Measurements on YScO3 (amorphous) find a band gap of 6.0 eV (film). According to DFT (r2SCAN), yttrium orthoscandate (YScO3) (space group R-3c) (at a pressure of 3 GPa) has a calculated energy gap of 4.41 eV. At the DFT (PBEsol) level, Na2NbBiO6 (space group R3) shows a calculated energy gap of 1.54 eV. According to DFT (LDA), AlIn2P2Sb (space group I-4m2) (+1.5% (001) biaxial strain, out-of-plane dimension fixed) has a calculated energy gap of 0.00 eV. At the PBEsol+D3(BJ) level, Al4SnMgO8 (space group F-43m) shows a calculated energy gap of 1.58 eV.